Simulation summary

Compound	Space group	Case	Theory	Remark	Result
hydroxylated monoclinic HfO2(-111) with 2.3×10¹⁴ cm⁻² terminal and 2.3×10¹⁴ cm⁻² bridging OH groups	-	reaction O-H* + HfCl4 → O-HfCl3* + HCl (first ligand exchange), 1.31 nm² slab cell	transition-state theory on r2SCAN+rVV10	this method missed its lab check on barriers; other bonds change too	log10 k (s⁻¹) for barrier crossing from the adsorbed state, 100 °C -0.8; log10 k (s⁻¹) for barrier crossing from the adsorbed state, 200 °C 2.1; log10 k (s⁻¹) for barrier crossing from the adsorbed state, 300 °C 3.9; log10 k (s⁻¹) for barrier crossing from the adsorbed state, 400 °C 5.3
amorphous In-Ga-Zn-O (In:Ga:Zn = 3:1:1)	-	nearest metal to an H on metal at interstitial H (charge -1)	LAK ΔSCF on r2SCAN geometries	not checked against measurements; a learned potential made the glass; some sites aren't minima in HSE06; some sites include a lasting rearrangement of the glass; most sites probably have a lower form	In 3d XPS BE shift variability between sites where the probed atom is In (1 SD, n = 18) 0.19 eV
IGZO	P2/m, No. 10	substitutional Mn impurity at the Ga site (Mn_Ga), Ga and Zn ordered in rows, charge -1, spin 5/2, about Cs symmetry, nucleus: Ga with 5 O at 1.84 to 2.22 Å, 3.33 Å from the atom with the most spin, mean of 2 alike	hybrid DFT (HSE06)	-	spin density integrated over the atom's Voronoi cell 0.005 electrons; site-projected net spin of s character (PAW sphere) 0.002 electrons; site-projected net spin of p character (PAW sphere) 0.002 electrons; Nd↑ − Nd↓ in the atom's PAW sphere 0.001 electrons
monoclinic gallium oxide	-	Ti–Li complex (Ti_Ga–Li_Ga), charge 0, spin 1/2, on the Ga site with 4 O at a mean 1.84 Å and the Ga site with 6 O at a mean 2.00 Å, about C1 symmetry, nucleus: Ti with 6 O at 1.75 to 2.21 Å, part of the defect, 4.52 Å from the atom with the most spin	hybrid DFT (HSE06)	not checked against measurements	⁴⁷Ti quadrupolar coupling constant -36.1 MHz; nuclear quadrupole coupling asymmetry η 0.86
amorphous In-Ga-Zn-O (In:Ga:Zn = 4:2:3)	-	O atom (bonded to 2 Ga and 1 Zn; 2.67 Å from the defect) at an O vacancy with one H 2.8 Å away (charge -1; as H on metal; the missing O was bonded to 3 In; the metals nearest to the vacant site are In at 1.9 Å, In at 2.0 Å, In at 2.5 Å, In at 3.1 Å and In at 3.2 Å)	HSE06 on r2SCAN geometries	such values missed their lab check; a learned potential made the glass; metals trap two of the electrons, and in HSE06 such forms are almost never as stable as charge +1	¹⁷O quadrupole coupling constant (C_Q) 5.75 MHz
Ga-Zn-O in the amorphous phase (Ga:Zn at. ratio 1:2)	-	O atom (bonded to 1 Ga and 3 Zn; 3.29 Å from the defect) at interstitial H (charge -1; as H on metal; nearest metals Zn at 1.7 Å, Zn at 1.8 Å, Zn at 2.7 Å, Zn at 3.0 Å and Zn at 3.3 Å)	LAK on r2SCAN geometries	such values missed their lab check; a learned potential made the glass; usually not the lowest form at this charge; includes a lasting rearrangement of the glass	¹⁷O quadrupole coupling constant (C_Q) 1.88 MHz
layer of adsorbed NH on the Al/Cu-terminated (001) facet of η2-CuAl (lattice axes ordered b < c < a)	-	simulation cell of 1.23 nm² in the surface plane	r2SCAN+rVV10//rev-vdW-DF2	not checked against measurements; the surface itself rearranges; lies above a mixture of thinner and denser layers in rev-vdW-DF2	average formation energy per adsorbate at a coverage of 2.4 nm⁻², relative to gas-phase NH3 and H2 -0.45 eV; average formation energy per adsorbate at a coverage of 4.1 nm⁻², relative to gas-phase NH3 and H2 -0.56 eV; average formation energy per adsorbate at a coverage of 6.5 nm⁻², relative to gas-phase NH3 and H2 -0.66 eV
zinc blende AlN co-doped with 12.5% Mg and 12.5% Hf on the cation sites	-	fully relaxed, single Al36Mg6Hf6N48 SQS	r2SCAN+rVV10	not checked against measurements	energy relative to the wurtzite phase 37.5 meV per formula unit
ordered In0.5Al0.5P	P-4m2, No. 115	substitutional Nb impurity at the In site (Nb_In)	DD-RSH-CAM	-	PL FWHM (300 K, electron capture, initial charge +1) 0.23 eV
gaseous Ni(CO)2(PF3)	-	name: dicarbonyl(trifluorophosphine)nickel	binary-encounter-Bethe (BEB) theory on G0W0 levels//ωB97X-D3(BJ)	not checked against measurements	σ_max (total electron-impact ionization) 16.0 Å²; electron energy E_max at peak ionization cross section 108 eV
NbSi2	P6222	Mo on Nb's site	optB86b-vdW on r2SCAN geometries	not checked against measurements	defect formation energy of dissolved Mo, chemical potentials fixed by bulk Mo and bulk Nb 0.40 eV
additional B atom in a-TiSi	-	in one cell, at the highest saddle of the easiest endless path, with nearby atoms Si 1.96, Ti 2.06, Ti 2.21, Ti 2.28, Ti 2.33 Å away, without zero-point energy	DFT (r2SCAN)	not checked against measurements; the chain of hops may not join up in DFT; for H in metallic glasses such barriers are mostly above the measured ones; a learned potential made the glass	activation energy of permeation per B atom, w.r.t. α-rhombohedral B 1.51 eV; diffusion activation energy 2.19 eV
diamond (carbon)	-	substitutional S dopant (S_C), M_tot = 0 μ_B at q = 0, M_tot = 1 μ_B at q = -1	hybrid DFT (HSE06)	-	acceptor ionization energy (0/1-) 5.21 eV; trap depth Ec − Et (0/1-) 0.08 eV
In-Zn-O in the amorphous phase (In:Zn at. ratio 1:5)	-	Zn atom (bonded to 4 O; 4.00 Å from the defect) at an O vacancy holding one H (charge +1; as H on metal; the missing O was bonded to 4 Zn; nearest metals Zn at 1.9 Å, Zn at 2.0 Å, Zn at 2.1 Å, Zn at 3.1 Å and Zn at 3.1 Å)	DFT (r2SCAN)	such values missed their lab check; a learned potential made the glass	C_Q (e²qQ/h) of ⁶⁷Zn 22.4 MHz; asymmetry parameter of the nuclear quadrupole interaction 0.57
heavily C-doped GaAlAs2 (P-4m2) with 3.12% substitution on the As sublattice (6.8×10²⁰ cm⁻³)	-	chemically ordered alloy, periodic neutral impurities, r2SCAN lattice of the undoped host, spin-orbit coupling neglected	LAK on r2SCAN geometries	the same calculation in HSE06 missed its lab check	optical band gap widening of the undoped host with the same number of holes in the rigid-band model 0.220 eV; rigid-band m*_opt of the dopant-free host at matched hole concentration 0.498 m0; rigid-band unscreened plasma energy of the pristine host at equal hole density 1.38 eV
divanadium nitride	P-31m, No. 162	solute Ge atoms, chemical potentials bounded by the elemental phases or spontaneous vacancy formation, competing compounds not considered	RPBE on r2SCAN geometries	not checked against measurements	equilibrium interstitial diffusion activation energy Q in the V-rich limit, measured from its lowest-energy site 3.49 eV; equilibrium interstitial diffusion activation energy Q in the N-rich limit, measured from its lowest-energy site 4.56 eV
hafnon (hafnium silicate)	-	substitutional Fe impurity at the Hf site (Fe_Hf), charge +1, spin 7/2, about C1 symmetry, nucleus: Fe with 6 O at 1.98 to 2.18 Å, part of the defect and with the most spin	hybrid DFT (HSE06)	transition-metal guests' couplings missed their lab check; the orbital term is left out, and may be large	⁵⁷Fe hyperfine coupling constant A1 (principal values A1, A2, A3 in order of increasing magnitude) -16.1 MHz; ⁵⁷Fe hyperfine principal value of intermediate magnitude -16.3 MHz; largest-magnitude principal component of A(⁵⁷Fe) -16.4 MHz; core-polarization contribution to the ⁵⁷Fe isotropic hyperfine coupling constant -21.8 MHz
Ga dangling bond (backed by three As) with added OH near the interface of HfO2 on GaAs(110)	-	0.9 Å deep in GaAs from interface 2, the bottom (110) face of GaAs in contact with HfO2	HISS	one site in one model; the site was built around H, so may be tight; a lower structure may be missing; the passivant also bonds to other atoms; not checked against measurements	passivation reaction energy (negative if exothermic) exchanging atoms with O2 molecules and H2 molecules at a Fermi level at mid-gap of GaAs -3.81 eV; passivation reaction energy (negative if exothermic) from H2O, releasing 1/2 H2, Fermi level at mid-gap of GaAs -1.05 eV
NiCl2 surface with (10-14) orientation	-	reaction Ni* + 2 Cl* + 2 Hacnac(g) → Ni vacancy + Ni(acnac)2(g) + 2 HCl(g) (acnac = 4-iminopent-2-en-2-olate) at a top Ni atom (originally bonded to 5 Cl), lateral cell area of 1.44 nm²	r2SCAN+rVV10	this method missed its lab check on which materials etch	overall reaction energy per atom removed 2.38 eV
fluorinated rutile SnO2(110) slab with 9.3 surface F per nm²	-	reaction Sn* + F* + Hdmae(g) → Sn(dmae)* + HF(g) (dmae = 2-dimethylaminoethoxide) at a top Sn atom (originally bonded to 5 O and 1 F), lateral cell area of 1.29 nm²	RPBE//r2SCAN+rVV10	not checked against measurements; a ligand is more a radical than an anion; a state may be metastable; its electronic state is in doubt; sensitive to the slab's thickness	ΔE_rxn for the ligand-uptake step -0.40 eV
layer of adsorbed C5H7O2 on a Pt(111) slab	-	1.29 nm² cell, acac: acetylacetonate	rev-vdW-DF2	-	electron work function at a surface coverage of 3.1 nm⁻² 4.79 eV; mean atoms-in-molecules (Bader) net charge per adsorbate at 3.1 per square nanometre -0.27 e; electron work function at a surface coverage of 4.7 nm⁻² 5.35 eV; mean atoms-in-molecules (Bader) net charge per adsorbate at 4.7 per square nanometre -0.32 e
iridium monosilicide	Pnma, No. 62	freestanding 0.83 nm (101) film, 12-atomic-layer slab, both surfaces Ir-terminated, unrelaxed spacing of 0.21 Å to the subsurface Si layer, T = 300 K, transport along [10-1]	PBEsol on rescaled r2SCAN geometries	not checked against measurements; functionals differ widely on its moments	Sharvin conductance per unit width with EF shifted by -0.2 eV 3.54 G₀/nm; Sharvin conductance per unit width with EF shifted by -0.1 eV 3.92 G₀/nm; Sharvin conductance per unit width with EF shifted by +0.1 eV 4.04 G₀/nm; Sharvin conductance per unit width with EF shifted by +0.2 eV 4.22 G₀/nm
indium phosphide	F-43m, No. 216	P-core undissociated 60° dislocation with Ge on the In site,, Burgers vector 1/2⟨110⟩, line along ⟨110⟩, glide plane (111), core structure: glide set, with a 5/7 ring and a single period, one defect per 16.7 Å of line	DFT (r2SCAN)	-	dNN(Ge) at the dislocation core, q = +1 2.32 Å; net atomic charge of Ge at the dislocation core from Löwdin population analysis, charge state +1 0.33 e; distance from the dislocation core center to the most stable site, q = +1 3.0 Å; excess Voronoi volume of its most stable site in the clean dislocation core, for charge state +1 -6.5 %
the reaction H2O2* → 2 OH* on Mo(110) precovered with 2.3 (EtCp) per nm²	-	1.75 nm² cell	harmonic transition-state theory on rev-vdW-DF2	this method missed its lab check on clean surfaces' barriers; no saddle, as the path falls straight to the products	common logarithm of the rate constant of the back reaction in s⁻¹ per site, at 300 °C and unit coverages -32.2
dimer-reconstructed Ge(100)-(2×1) surface, each dimer atom capped by one H, after uptake of 2.3 HF nm⁻²	-	lateral cell area of 1.28 nm²	r2SCAN+rVV10	a rebuilt layer, which a real surface needn't reach	avg. Bader partial charge, added F on 1 Ge -0.74 e; d_F-Ge (avg.), added F bound to 1 Ge 1.771 Å
MgZn3Se4	P-43m	interstitial Mo, an ordered alloy	DD-RSH-CAM	a lower state may be missing; less sure for a partly filled d or f shell; this method missed its lab check	trap level Et − Ev (3+/2+) 1.09 eV; trap depth Ec − Et (3+/2+) 2.28 eV; trap level Et − Ev (2+/1+) 1.96 eV; trap depth Ec − Et (2+/1+) 1.41 eV; trap level Et − Ev (1+/0) 2.84 eV; donor ionization energy (1+/0) 0.53 eV
H12Si108 model of a-Si:H with 10% H	-	reaction Si-H + HBr → Si-Br + H2 of one molecule with one Si-H bond, representative site, Si–H bond 1.5 Å, attacked Si bound to 2 H and 2 Si, leaving H bound to 1 Si	r2SCAN+rVV10	this method missed its lab check on reaction energies; a learned potential made the glass; some cells of the glass have a lower form; the molecule splits at another bond first	final-state energy relative to the free reactant molecule and pristine glass (by-product in the gas phase, negative if exoergic) -0.26 eV
ruthenium	P6_3/mmc, No. 194	pair of substitutional titanium (replacing ruthenium) and interstitial nitrogen atoms, 1.98 Å pair in a 96-site cell, 4 host atoms common to both first shells, N–Ru coordination number 5	DFT (r2SCAN)	not checked against measurements	binding energy Eb (positive values indicate an attractive interaction) 0.937 eV
shorted parallel-plate capacitor made of (0001)-oriented WZ Al0.67Sc0.33N and (111)-oriented, titanium-terminated TiN electrodes	-	8 cation planes thick, ordered alloy with zigzag chains of the rarer cation, rock-salt TiN strained to fit the film, single domain, with Mg in place of all the outermost cations at its top interface	LDA on r2SCAN+rVV10 geometries	not checked against measurements; the electrode is strained by up to 5.6%; an interface reacted; such voltages were far off in lab checks, mostly with the wrong sign	top-minus-bottom electron barrier asymmetry at D = 0, expressed as a voltage 0.22 V
aqueous oxidation of the Ge-Si bond of GeH2-Si on an edge of a ten-atom cage cut from silicon and capped with H, as on a (100) face, with Si elsewhere (a cluster model of SiGe) by H2O2	-	3 additional explicit water molecules, 1 M etchant, stepwise oxidation	ωB97M-V/SMD//B3LYP-D4	this method missed its lab check	ΔG of the reactant complex vs. separated reactants (25 °C) 26.1 kJ/mol; G(intermediate) − G(separated reactants) with the bond still intact at 25 °C 99.6 kJ/mol; Gibbs energy of the second transition state relative to the separated reactants (Ge-O forms, Ge-Si breaks, O-O breaks and H transfer, 25 °C) 132.6 kJ/mol; free energy of the product complex with respect to the isolated reactants at 25 °C -374.3 kJ/mol
tantalum arsenide	I4_1md, No. 109	freestanding 4.1 nm (001) film, 28 atomic planes, different top and bottom terminations (top: Ta), 300 K, current flow in the better-conducting in-plane ⟨100⟩ direction	PBEsol on rescaled r2SCAN geometries	not checked against measurements; the relaxation wasn't fully converged	Sharvin conductance per unit width with EF shifted by -0.2 eV 15.5 G₀/nm; Sharvin conductance per unit width with EF shifted by -0.1 eV 14.0 G₀/nm; Sharvin conductance per unit width with EF shifted by +0.1 eV 7.41 G₀/nm; Sharvin conductance per unit width with EF shifted by +0.2 eV 7.34 G₀/nm
reactant complex (RC) for the ligand-exchange reaction RuHCl(CO)3 + AlH3 → RuH2(CO)3 + AlH2Cl in the gas phase	-	in the singlet electronic state	r2SCAN-D4//ωB97X-D3(BJ)	not checked against measurements	enthalpy minus the summed enthalpies of the isolated reactants, all at 298 K -139.1 kJ/mol